Computed values

r²SCAN molecular dynamics gives the N primary knock-on atom (PKA) in BN (F-43m) (bonded to 4 B, 184-atom cell at 0 K, kicked along [0.75 0.4 1], 54° from pointing at a bonded neighbour, on a line that passes 0.9 Å from the N atom 2.4 Å ahead, one trajectory after a recoil of 32.6 eV) a number of B lattice sites left unoccupied of 0.00, a number of N lattice sites left unoccupied of 1, a number of displaced atoms remaining (interstitial, off-site or antisite) of 2, a number of atoms relocated to another lattice site of their own species of 0.00 and a final PKA displacement of 2.2 Å.